Calculated properties

Q: What does HSE06 give for Cs3RbPd2H4 (space group Amm2)?
A: The avg. distance from Rb to its 5 NNs is 3.172 angstrom.